We ran r2SCAN+rVV10 on tin monoxide [P4/nmm] (litharge structure, in tension along [001], other stresses relaxed) and found that its bond distance r_Sn–O (bond with the largest elongation, ε_tensile = 0%) is 2.219 Å, its bond distance r_Sn–O (bond with the largest elongation, ε_tensile = 1%) is 2.220 Å, its bond distance r_Sn–O (bond with the largest elongation, ε_tensile = 2.5%) is 2.220 Å, its bond distance r_Sn–O (bond with the largest elongation, ε_tensile = 5%) is 2.220 Å, its bond distance r_Sn–O (bond with the largest elongation, ε_tensile = 5.6%) is 2.221 Å and its bond distance r_Sn–O (bond with the largest elongation, ε_tensile = 6.2%) is 2.221 Å.